Calculated properties

With r2SCAN+SOC, we obtain for HfTiN (P3m1) a DOS near E_F (about ±0.2 eV) of 0.841 states/eV per atom and an average band velocity magnitude at E_F of 2.596 10⁵ m/s. Calculations on the Mg2Y3Au3In(010) surface (Amm2) (19.5 Å slab) with r2SCAN+D3(BJ)+SOC yield a DOS near E_F (about ±0.2 eV) of 0.735 states/eV per atom. Calculations on Ti6GaSn2 (P31m) with GGA-PBEsol yield a lattice constant a of 7.223 Å and a unit-cell parameter c of 3.528 Å. Calculations on a neutral Pu vacancy in PuOsB4 (Cmmm) (24-atom cell, from the pure elements) with MACE-MPA-0 (machine-learned potential) (remark: not the ground state) yield a formation enthalpy of 4.82 eV. With r²SCAN, we obtain for a germanium substitutional on arsenic (GeAs) (site 4 of 6) in InAl4BAs6 (P3m1) (substitution level 1/24) a lattice constant a of 3.966 Å, a unit-cell parameter c of 19.64 Å, an average distance from the dopant site to its 4 nearest neighbors of 2.438 Å and a change in average atomic volume of -0.125 %. With BLYP, we obtain for a (100) surface slab of TaNb2W2Mo (roughly 10 angstroms thick, using the ordered phase's crystallographic axes, outermost molybdenum atoms replaced by titanium) a DOS near E_F (about ±0.2 eV) of 1.215 states/eV per atom. Calculations on BaHBr2 (Pm) with r²SCAN yield a harmonic average of the effective mass of holes over crystal directions of 3.653 m_e, a Voigt–Reuss–Hill shear modulus of 7.34 GPa, an aggregate Young's modulus Y (VRH) of 19.47 GPa, a Hill-averaged Poisson ratio of 0.327, a polycrystalline longitudinal elastic wave velocity v_l of 2.649 km s⁻¹ and a transverse sound velocity v_t of the polycrystalline aggregate of 1.344 km s⁻¹. Calculations on a lead substitutional on silver (PbAg) in FeAgCuO4 (C2/c) (substitution level 1/4) with GGA-PBEsol yield a lattice constant a of 8.039 Å, a unit-cell edge length b of 9.692 Å, a unit-cell parameter c of 5.650 Å, an average distance from the dopant site to its 4 nearest neighbors of 2.234 Å and a change in average atomic volume of 2.713 %. Calculations on a tungsten substitutional on niobium (WNb) in ZrTaNb2 (P4/mmm) (12.5% W substitution) with GGA-PBEsol yield a DOS near E_F (about ±0.4 eV) of 1.437 states/eV per atom. With r²SCAN, we obtain for a zirconium substitutional on niobium (ZrNb) in L12 NbRu3 (11.1% Zr substitution) a DOS near E_F (about ±0.4 eV) of 1.080 states/eV per atom. Calculations on V substituting for Ru in RuB2 (Pmmn) (1 in 8) with GGA-PBEsol yield a substitution energy of -0.98 eV. Calculations on the B1 yttrium antimonide(001) surface (18.4 Å slab) with PET-OMat-S (machine-learned potential) yield a surface energy per unit area of 0.52 J/m2.